Calculated properties

compound  case  method  result
gaseous Co(SiH3)(CO)3  name: tricarbonyl(silyl)cobalt  ωB97M-V//ωB97X-D3(BJ)  energy of the optimised, rearranged cation relative to the vertically ionised molecule -0.79 eV; energy change on anion relaxation after vertical electron attachment (with structural rearrangement) -1.20 eV
gaseous La(NH2)(NMe2)2  name: amidobis(dimethylamido)lanthanum  ωB97M-V//ωB97X-D3(BJ)  cation relaxation energy (E_relaxed − E_neutral geometry) -0.67 eV; ΔE for anion relaxation from the neutral equilibrium structure -0.09 eV
gaseous Fe(OAc)3  name: tris(acetato)iron  ωB97M-V//ωB97X-D3(BJ)  cation relaxation energy (E_relaxed − E_neutral geometry) -0.81 eV; ΔE for anion relaxation from the neutral equilibrium structure -0.60 eV